Simulation summary

LAK on r²SCAN geometries run on a-In–Ga–Zn–O with cation ratio In:Ga:Zn = 3:1:1, In atom (bonded to 6 O at 2.15 to 2.28 Å), defect-free, quenched sample 2 (remark: such values missed their lab check, which had only other elements; a learned potential made the glass) finished: ¹¹⁵In quadrupolar coupling constant C_Q = -102 MHz
optB88-vdW on rev-vdW-DF2 geometries run on bare Cu(100) substrate, ordered monolayer of the phosphonic acid C10H6F17O3P (R-PO(OH)2 → RPO3* + H2, R = 1H,1H,2H,2H-perfluorodecyl), 3.16 molecules per nm², 1 per cell (remark: not checked against measurements; noisy by about 0.05 eV) finished: bare-substrate work function = 4.85 eV
LAK on r²SCAN geometries run on low-density amorphous InGaZnO4 (4.75 g/cm³), O atom (bonded to 2 Ga and 2 Zn; 2.82 Å from the defect) at an O vacancy holding one H (charge -1; as H on metal; the missing O was bonded to 1 In, 1 Ga and 1 Zn; nearest metals In at 2.0 Å, Zn at 2.0 Å, Ga at 2.0 Å, Ga at 3.0 Å and Zn at 3.7 Å) (remark: such values missed their lab check; a learned potential made the glass; it may ionize in a larger cell; metals trap two of the electrons, and in HSE06 such forms are almost never as stable as charge +1) finished: C_Q(¹⁷O) = -2.74 MHz
collision theory for hard spheres 5 Å across run on gas-phase oxidative addition Ir(EtCp) + HCl → IrH(EtCp)Cl (remark: not checked against measurements; no saddle was found, and the real rate may be far lower; needs a change of spin, so may be far slower; may be far slower at low pressure) finished: base-10 logarithm of an upper bound to the singlet-path bimolecular rate constant in cm³ molecule⁻¹ s⁻¹ at 100 °C in the high-pressure limit = -9.4, base-10 logarithm of an upper bound to the singlet-path bimolecular rate constant in cm³ molecule⁻¹ s⁻¹ at 200 °C in the high-pressure limit = -9.4, base-10 logarithm of an upper bound to the singlet-path bimolecular rate constant in cm³ molecule⁻¹ s⁻¹ at 300 °C in the high-pressure limit = -9.3, base-10 logarithm of an upper bound to the singlet-path bimolecular rate constant in cm³ molecule⁻¹ s⁻¹ at 400 °C in the high-pressure limit = -9.3
r²SCAN run on single Cl atom inserted into amorphous WSi2, in one cell, at the most stable site, with nearby atoms W 2.40, W 2.47, Si 2.81 Å away (remark: a most stable site has a host atom moved to another place, and a lower one may have been missed; a learned potential made the glass) finished: lowest of the three local vibrational mode (LVM) frequencies of Cl in the frozen host = 191 cm^-1, intermediate of the three vibrational eigenfrequencies of the Cl atom in a static host = 261 cm^-1, highest of the three Cl vibrational frequencies with host atoms fixed = 304 cm^-1
harmonic transition-state theory on RPBE//rev-vdW-DF2 run on decomposition of adsorbed Ti(HBr)(NH2)Br2 to adsorbed Ti(NH2)Br2 and adsorbed HBr on N/Ti-terminated TiN(100) (remark: freeing the products takes more than this barrier; only an estimate, as no saddle converged; a reactant or product has no intact minimum) finished: log10 of the forward rate constant in s⁻¹ at 200 °C = 12.2, log10 of the forward rate constant in s⁻¹ at 300 °C = 12.3, log10 of the forward rate constant in s⁻¹ at 400 °C = 12.4
PW6B95-D3(BJ)//ωB97X-D3(BJ) run on product-side complex on the gas-phase ligand-exchange pathway from Ir(CH2CHCH2)(CO)3 + SiH2Cl2 to IrCl(CO)3 + SiH2ClCH2CHCH2, singlet (remark: not checked against measurements) finished: H(298 K) − ΣH(free reactants, 298 K) = -11.3 kJ/mol
harmonic transition-state theory on RPBE//rev-vdW-DF2 run on the reaction cyclo[CH2CH2CH2CHCH]* → cyclo[CH2CH2CHCHCH]* + H* on Rh(111) finished: log10 of the forward rate constant in s⁻¹ at 200 °C = 7.6, log10 of the forward rate constant in s⁻¹ at 300 °C = 8.5, log10 of the forward rate constant in s⁻¹ at 400 °C = 9.2, log10 of the site-normalized backward rate constant in s⁻¹ at unit coverages, 300 °C = 7.3, log₁₀ of the surface reaction probability per collision from the gas phase at 300 °C = -7.8
r²SCAN with semicore states run on a-In–Ga–Zn–O with cation ratio In:Ga:Zn = 2:1:2, O atom (bonded to 2 In, 1 Ga and 1 Zn at 1.87 to 2.37 Å), defect-free, quenched sample 4 (remark: such values missed their lab check; a learned potential made the glass) finished: C_Q(¹⁷O) = -2.61 MHz
transition-state theory on r²SCAN+rVV10 run on clean molybdenum (110) surface, reaction Mo(PhEt)2 → C16H19Mo* + H* (by C-H scission; Mo(PhEt)2 = bis(ethylbenzene)molybdenum) at a full inhibitor layer of 3-hexyne (bound by hexyne → C6H9* + ½ H2; 3.3 per nm²), 1.54 nm² cell, gas at 10 Pa (remark: not checked against measurements; a structure isn't fully relaxed; with estimated vibrations) finished: base-10 logarithm of the reactive sticking coefficient, 250 °C = -16.4
rev-vdW-DF2//r²SCAN+rVV10 run on initially bare Si0.5Ge0.5(100), with buckled dimers (p(2×2)), after adsorbing 1.6 F per nm², removal of one surface atom as SiF(g), 1.23 nm² cell (remark: not checked against measurements; an upper bound; one random arrangement of the alloy) finished: energy required for removal at the least strongly held site found, any ligands being taken from the surface = 4.35 eV
scalar-relativistic MP2 run on an isolated pair of neutral Cs and Au atoms, lowest electronic state found, relative to the separate atoms (remark: not checked against measurements) finished: V(r = 1.8 Å) = 10.07 eV, V(r = 2 Å) = 3.048 eV, V(r = 2.2 Å) = -0.180 eV, V(r = 2.4 Å) = -1.733 eV
scalar-relativistic Hartree-Fock run on pair of neutral H and Ge atoms in vacuum, lowest electronic state found, spin-unrestricted (remark: unlike r2SCAN's) finished: net number of unpaired electrons at 0.7 Å = 3
HSE06-D3(BJ)//r²SCAN+rVV10 run on Cl-covered monoclinic HfO2(-111), 9.2 Cl atoms/nm², reaction Hf(py)2* + 4 Cl* → Hf vacancy + HfCl4(py)2(g) (py = pyridine) at a top Hf atom (originally bonded to 4 O and 3 Cl), 1.31 nm² cell (remark: not checked against measurements; a state may be metastable; crowded by its periodic images; includes the strain of a crowded layer; may include a rearrangement of the surface) finished: E_des(etch product) = 2.25 eV
LC-ωPBE-D3(BJ)/SMD//B3LYP-D4 with no outer waters run on the aqueous equilibrium [Ru(H2O)6]³⁺ + P2O7⁴⁻ ⇌ [Ru(P2O7)(H2O)4]⁻ + 2 H2O, ligand, in any protonation state: pyrophosphate (remark: the same calculation in ωB97M-V/SMD missed its lab check; the method's mean absolute error on like measurements is 8.8 log units) finished: base-10 logarithm of the binding constant K at 25 °C = 49.3
DD-PBE0 on HSE06 geometries run on low quartz (silicon dioxide), B substituting for Si paired with F at an interstitial site (B_{Si}–F_{i}), charge -1, spin 1/2, about C1 symmetry, nucleus: O with 2 Si at 1.68 to 1.85 Å, 2.01 Å from the atom with the most spin finished: isotropic hyperfine interaction with the oxygen-17 nucleus = -16.3 MHz, ¹⁷O anisotropic HFCC A_aniso (A∥ = A_iso + 2A_aniso) = -87.4 MHz, N↑ − N↓ in the atom's Voronoi cell = 0.509 electrons